DFT results

Q: What does r2SCAN meta-GGA give for Ti2WCu (Fm-3m)?
A: The partial DOS of Ti 3d states at EF per eV and Ti atom is 0.85, the partial DOS of W 5d states at EF per eV and W atom is 0.40 and the partial DOS of Cu 3d states at EF per eV and Cu atom is 0.18.

Q: What does r2SCAN meta-GGA give for Cr4RuPd (F-43m)?
A: The partial DOS of Cr 3d states at EF per eV and Cr atom is 0.56, the partial DOS of Ru 4d states at EF per eV and Ru atom is 0.51 and the partial DOS of Pd 4d states at EF per eV and Pd atom is 0.26.

Q: What does r2SCAN meta-GGA give for MnFe3 (P6_3/mmc)?
A: The partial DOS of Mn 3d states at EF per eV and Mn atom is 0.22 and the partial DOS of Fe 3d states at EF per eV and Fe atom is 0.76.

Q: What does r2SCAN meta-GGA give for Y4AlGe8 (Pmm2)?
A: The partial DOS of Y 4d states at EF per eV and Y atom is 0.37, the partial DOS of Al 3p states at EF per eV and Al atom is 0.091, the partial DOS of Ge 4s states at EF per eV and Ge atom is 0.029 and the partial DOS of Ge 4p states at EF per eV and Ge atom is 0.19.

Task: estimate the r2SCAN meta-GGA result for Ni2AlSi3 (C2221).
Answer: partial DOS of Ni 3d states at EF per eV and Ni atom 0.14, partial DOS of Al 3p states at EF per eV and Al atom 0.11 and partial DOS of Si 3p states at EF per eV and Si atom 0.14

Q: What does r2SCAN meta-GGA give for Ta3PtN (P2_1/m)?
A: The partial DOS of Ta 5d states at EF per eV and Ta atom is 0.70, the partial DOS of Pt 5d states at EF per eV and Pt atom is 0.25 and the partial DOS of N 2p states at EF per eV and N atom is 0.093.

Q: What does r2SCAN+U give for Cr5O8 (C2/m)?
A: The partial DOS of Cr 3d states at EF per eV and Cr atom is 0.52 and the partial DOS of O 2p states at EF per eV and O atom is 0.33.

Task: estimate the r2SCAN meta-GGA result for ScIr5 (Cmmm).
Answer: partial DOS of Sc 3d states at EF per eV and Sc atom 0.26 and partial DOS of Ir 5d states at EF per eV and Ir atom 0.86

Q: What does r2SCAN meta-GGA give for Hf5CuZn4 (P4/mmm)?
A: The partial DOS of Hf 5d states at EF per eV and Hf atom is 0.82, the partial DOS of Cu 3d states at EF per eV and Cu atom is 0.32 and the partial DOS of Zn 3d states at EF per eV and Zn atom is 0.011.

Q: What does r2SCAN meta-GGA give for V4SnC2Sb (P-6m2)?
A: The partial DOS of V 3d states at EF per eV and V atom is 1.04, the partial DOS of Sn 5s states at EF per eV and Sn atom is 0.028, the partial DOS of Sn 5p states at EF per eV and Sn atom is 0.19, the partial DOS of C 2p states at EF per eV and C atom is 0.075, the partial DOS of Sb 5s states at EF per eV and Sb atom is 0.026 and the partial DOS of Sb 5p states at EF per eV and Sb atom is 0.24.

Task: estimate the r2SCAN meta-GGA result for Sc4Pd3Ga16 (P4/mmm).
Answer: partial DOS of Sc 3d states at EF per eV and Sc atom 0.37, partial DOS of Pd 4d states at EF per eV and Pd atom 0.13, partial DOS of Ga 4s states at EF per eV and Ga atom 0.072 and partial DOS of Ga 4p states at EF per eV and Ga atom 0.13

Task: estimate the r2SCAN meta-GGA result for NbWMo (I4mm).
Answer: partial DOS of Nb 4d states at EF per eV and Nb atom 0.31, partial DOS of W 5d states at EF per eV and W atom 0.27 and partial DOS of Mo 4d states at EF per eV and Mo atom 0.26

Q: What does r2SCAN meta-GGA give for Mg2TiIn4 (I4/mmm)?
A: The partial DOS of Ti 3d states at EF per eV and Ti atom is 0.66, the partial DOS of In 5s states at EF per eV and In atom is 0.028 and the partial DOS of In 5p states at EF per eV and In atom is 0.26.

Task: estimate the r2SCAN meta-GGA result for Sc2SbSe (Pnma).
Answer: partial DOS of Sc 3d states at EF per eV and Sc atom 0.76, partial DOS of Sb 5s states at EF per eV and Sb atom 0.002, partial DOS of Sb 5p states at EF per eV and Sb atom 0.054 and partial DOS of Se 4p states at EF per eV and Se atom 0.039

Task: estimate the r2SCAN meta-GGA result for La6AuGa (I4/mmm).
Answer: partial DOS of La 5d states at EF per eV and La atom 0.93, partial DOS of La 4f states at EF per eV and La atom 0.11, partial DOS of Au 5d states at EF per eV and Au atom 0.14, partial DOS of Ga 4s states at EF per eV and Ga atom 0.035 and partial DOS of Ga 4p states at EF per eV and Ga atom 0.51

Q: What does r2SCAN meta-GGA give for Y3ZnN (Cmcm)?
A: The partial DOS of Y 4d states at EF per eV and Y atom is 0.61, the partial DOS of Zn 3d states at EF per eV and Zn atom is 0.012 and the partial DOS of N 2p states at EF per eV and N atom is 0.039.

Task: estimate the r2SCAN meta-GGA result for Sc3Pt4In (Pmma).
Answer: partial DOS of Sc 3d states at EF per eV and Sc atom 0.46, partial DOS of Pt 5d states at EF per eV and Pt atom 0.23, partial DOS of In 5s states at EF per eV and In atom 0.074 and partial DOS of In 5p states at EF per eV and In atom 0.35

Q: What does r2SCAN meta-GGA give for YNiAl3 (Pnma)?
A: The partial DOS of Y 4d states at EF per eV and Y atom is 0.69, the partial DOS of Ni 3d states at EF per eV and Ni atom is 0.32 and the partial DOS of Al 3p states at EF per eV and Al atom is 0.22.

Task: estimate the r2SCAN meta-GGA result for ScMg3Pd6 (P21/m).
Answer: partial DOS of Sc 3d states at EF per eV and Sc atom 0.38 and partial DOS of Pd 4d states at EF per eV and Pd atom 0.11

Task: estimate the r2SCAN meta-GGA result for Ca5Ga2N4 (Cmce).
Answer: partial DOS of Ca 3d states at EF per eV and Ca atom 0.19, partial DOS of Ga 4s states at EF per eV and Ga atom 0.028, partial DOS of Ga 4p states at EF per eV and Ga atom 0.15 and partial DOS of N 2p states at EF per eV and N atom 0.13

Q: What does r2SCAN meta-GGA give for Y4TlIn3 (P4/mmm)?
A: The partial DOS of Y 4d states at EF per eV and Y atom is 0.74, the partial DOS of Tl 6s states at EF per eV and Tl atom is 0.073, the partial DOS of Tl 6p states at EF per eV and Tl atom is 0.27, the partial DOS of In 5s states at EF per eV and In atom is 0.056 and the partial DOS of In 5p states at EF per eV and In atom is 0.20.

Task: estimate the r2SCAN meta-GGA result for LaAu6In (Pmm2).
Answer: partial DOS of La 5d states at EF per eV and La atom 0.72, partial DOS of La 4f states at EF per eV and La atom 0.087, partial DOS of Au 5d states at EF per eV and Au atom 0.081, partial DOS of In 5s states at EF per eV and In atom 0.13 and partial DOS of In 5p states at EF per eV and In atom 0.42

Task: estimate the r2SCAN meta-GGA result for Cr3C (Pnma).
Answer: partial DOS of Cr 3d states at EF per eV and Cr atom 0.74 and partial DOS of C 2p states at EF per eV and C atom 0.063

Task: estimate the r2SCAN meta-GGA result for ScMn4As2 (P4_2/mnm).
Answer: partial DOS of Sc 3d states at EF per eV and Sc atom 0.60, partial DOS of Mn 3d states at EF per eV and Mn atom 0.57, partial DOS of As 4s states at EF per eV and As atom 0.005 and partial DOS of As 4p states at EF per eV and As atom 0.059

Q: What does r2SCAN+rVV10 give for La2YBi3 (Immm)?
A: The partial DOS of La 5d states at EF per eV and La atom is 0.11, the partial DOS of La 4f states at EF per eV and La atom is 0.027, the partial DOS of Y 4d states at EF per eV and Y atom is 0.089, the partial DOS of Bi 6s states at EF per eV and Bi atom is 0.00 and the partial DOS of Bi 6p states at EF per eV and Bi atom is 0.074.

Q: What does r2SCAN meta-GGA give for Sc3Ru2PdGa3 (P-62m)?
A: The partial DOS of Sc 3d states at EF per eV and Sc atom is 0.66, the partial DOS of Ru 4d states at EF per eV and Ru atom is 0.67, the partial DOS of Pd 4d states at EF per eV and Pd atom is 0.16, the partial DOS of Ga 4s states at EF per eV and Ga atom is 0.037 and the partial DOS of Ga 4p states at EF per eV and Ga atom is 0.54.

Task: estimate the r2SCAN meta-GGA result for Ta5Al3 (C2/m).
Answer: partial DOS of Ta 5d states at EF per eV and Ta atom 0.72 and partial DOS of Al 3p states at EF per eV and Al atom 0.13

Q: What does r2SCAN+rVV10 give for C16H8Cl3Cu2N4S4Se4 (P-1)?
A: The partial DOS of Cu 3d states at EF per eV and Cu atom is 1.07, the partial DOS of C 2p states at EF per eV and C atom is 0.058, the partial DOS of N 2p states at EF per eV and N atom is 0.077, the partial DOS of H 1s states at EF per eV and H atom is 0.001, the partial DOS of Se 4p states at EF per eV and Se atom is 0.14 and the partial DOS of S 3p states at EF per eV and S atom is 0.25.

Task: estimate the r2SCAN meta-GGA result for V2IrGe (P21/m).
Answer: partial DOS of V 3d states at EF per eV and V atom 0.80, partial DOS of Ir 5d states at EF per eV and Ir atom 0.44, partial DOS of Ge 4s states at EF per eV and Ge atom 0.022 and partial DOS of Ge 4p states at EF per eV and Ge atom 0.094

Q: What does r2SCAN meta-GGA give for La3RhSn3 (C2/m)?
A: The partial DOS of La 5d states at EF per eV and La atom is 0.68, the partial DOS of La 4f states at EF per eV and La atom is 0.066, the partial DOS of Rh 4d states at EF per eV and Rh atom is 0.61, the partial DOS of Sn 5s states at EF per eV and Sn atom is 0.021 and the partial DOS of Sn 5p states at EF per eV and Sn atom is 0.34.

Q: What does r2SCAN meta-GGA give for PrIr2B2 (Fddd)?
A: The partial DOS of Pr 5d states at EF per eV and Pr atom is 0.85, the partial DOS of Ir 5d states at EF per eV and Ir atom is 0.30 and the partial DOS of B 2p states at EF per eV and B atom is 0.17.

Q: What does r2SCAN+rVV10 give for AgSn5Te6 (C2/m)?
A: The partial DOS of Ag 4d states at EF per eV and Ag atom is 0.13, the partial DOS of Sn 5s states at EF per eV and Sn atom is 0.22, the partial DOS of Sn 5p states at EF per eV and Sn atom is 0.14, the partial DOS of Te 5s states at EF per eV and Te atom is 0.013 and the partial DOS of Te 5p states at EF per eV and Te atom is 0.47.